formula & case & method & remark & result \\
\hline
GaAs(110) surface without adsorbates & reaction PH3(g) → PH2* + H* (dissociative adsorption; PH2 goes to the Ga atom and H to the As atom) at two bonded surface atoms (bare Ga and bare As), slab model with a 1.35 nm² lateral cell & rev-vdW-DF2//r2SCAN+rVV10 & r2SCAN+rVV10 missed its lab check on barriers & forward reaction barrier from the adsorbed state 1.35 eV; TS energy vs. separated reactants 0.69 eV; reverse barrier 1.10 eV \\
otherwise H-saturated Si(110) & reaction SbCl3(g) → SbCl2* + Cl* (dissociative adsorption) at two bonded surface atoms (bare Si and bare Si), slab model with a 1.25 nm² lateral cell & r2SCAN+rVV10 & this method missed its lab check on barriers; no saddle was found & E$_{act}$, measured from the start of the reaction coordinate 0.00 eV \\
borophosphosilicate glass with three B and two P to 14 Si (modelled as Si28B6P4O75) & reaction P=O + NH3 → P(NH2)-OH of one molecule with one P=O bond, at one 1.45 Å bond picked as typical, with the attacked P bonded to O at 1.45, O at 1.57, O at 1.57 and O at 1.60 Å, and the double bond's O to 1 P & rev-vdW-DF2 on r2SCAN+rVV10 geometries & barely checked against measurements; the glass is a bond-switching model; other bonds change too; probably about 0.2 eV too low, to judge by coupled cluster on molecules; includes the molecule's move from another atom, where it may react more easily & E$_{a}$ (from the molecule's lowest state next to the bond) 1.10 eV \\
otherwise H-covered Si(001)-2×1 & reaction Si2H6(g) → SiH3* + SiH3* (dissociative adsorption) at the two atoms of one dimer (bare Ge and bare Ge), 2.36 nm² cell & rev-vdW-DF2//r2SCAN+rVV10 & r2SCAN+rVV10 missed its lab check on barriers & forward reaction barrier from the adsorbed state 0.88 eV; TS energy vs. separated reactants 0.50 eV; reverse barrier 2.45 eV; overall energy barrier (largest rise from any state to a later one) 0.88 eV \\
clean Si(001)-2x1 & reaction SiH4(g) → SiH3* + H* (dissociative adsorption; SiH3 goes to the C atom and H to the Si atom) at the two atoms of one dimer (bare Si and bare C), slab model with a 2.36 nm² lateral cell & RPBE//r2SCAN+rVV10 & r2SCAN+rVV10 missed its lab check on barriers & forward reaction barrier from the adsorbed state 0.16 eV; TS energy vs. separated reactants 0.29 eV; reverse barrier 1.81 eV; overall energy barrier (largest rise from any state to a later one) 0.29 eV \\
hydroxylated monoclinic ZrO2(-111), with 4.5 bridging OH per nm², carrying the product of O-H* + Ru(EtCp)2 → O-Ru(EtCp)* + EtCpH & reaction Ru(EtCp)* + H2 → RuH* + EtCpH, 1.33 nm² of surface per supercell & r2SCAN+rVV10 & not checked against measurements; a lower path may exist; the precursor's own reaction is doubtful & transition-state energy relative to the adsorbed state 1.24 eV; apparent activation energy relative to the separated reactants 1.04 eV \\
α-cristobalite SiO2(101) with 4.9 single silanols per nm² & etch step (*O)2Si(OH)2 + HF(g) → (*O)SiF(OH)2 + *OH (HF breaking the Si-O back bond; once the site has reacted with 1 H2O), 1.63 nm² cell & r2SCAN+rVV10 & this method missed its lab check on barriers & ΔE‡ relative to the adsorbed reactants 1.37 eV; E$_{TS}$ (relative to separated reactants) 0.69 eV; reverse barrier 1.16 eV \\
non-crystalline Al$_{2}$O$_{3}$ with 7.2 F atoms per square nanometre & ligand transfer F* + SiCl2(CH3)2 → Cl* + SiFCl(CH3)2, which hands Cl to a top Al atom (originally bonded to 2 O and 2 F), periodic surface cell, 1.11 nm² in area & HSE06-D3(BJ)//r2SCAN+rVV10 & r2SCAN+rVV10 missed its lab check on barriers; one patch of a glass that a learned potential made; the barrier may be largely the molecule's release from another site; the surface is metastable, as it has a lower form & intrinsic barrier from the adsorbed state 0.86 eV; E$_{TS}$ relative to the separated reactants -0.01 eV; E$_{a}$,rev (from the adsorbed products) 0.97 eV \\
amorphous HfO2 with 6.7 OH per nm² & reaction O-H* + EtI → O-C2H5* + HI (EtI = iodoethane), 1.19 nm² cell & HSE06-D3(BJ)//r2SCAN+rVV10 & r2SCAN+rVV10 missed its lab check on barriers; one patch of a glass that a learned potential made; the saddle may be that of another motion & transition-state energy relative to the adsorbed state 1.26 eV; apparent activation energy relative to the separated reactants 0.24 eV; greatest barrier out of a local minimum on the reaction path 1.36 eV \\
β-Si$_{3}$N$_{4}$(0001) with Si-H and NH surface densities of 6.0 and 6.0 nm⁻² & reaction Si-H* + SiMe3(NMe2) → Si-SiMe3* + HNMe2 (SiMe3(NMe2) = (dimethylamino)trimethylsilane), 1.50 nm² of surface per supercell & optB88-vdW//r2SCAN+rVV10 & r2SCAN+rVV10 missed its lab check on barriers & transition-state energy relative to the adsorbed state 2.30 eV; apparent activation energy relative to the separated reactants 1.58 eV \\
bare anatase TiO$_{2}$(101) surface & etch step *TiF + HF(g) → *TiF-F + H (on 1 O) (HF splitting its H-F bond; once the site has reacted with 1 HF), periodic surface cell, 1.16 nm² in area & ωB97M-V//r2SCAN+rVV10 & not checked against measurements & intrinsic barrier from the adsorbed state 1.20 eV; E$_{TS}$ relative to the separated reactants 0.45 eV; reverse barrier 0.19 eV \\
adsorbate-free Si(001)-(2×1) strained biaxially by +3.0% in the surface plane & reaction As (adatom) + Si (top layer) → As (top layer) + Si (adatom) (an adatom's exchange into the top layer), slab model with a 2.51 nm² lateral cell & HSE06-D3(BJ)//r2SCAN+rVV10 & not checked against measurements; a bare dimer is flat rather than buckled in some state; a structure isn't fully relaxed; its electronic state is in doubt; on this stretched face a flat dimer may be lower & energy barrier 1.12 eV; reverse barrier 1.41 eV \\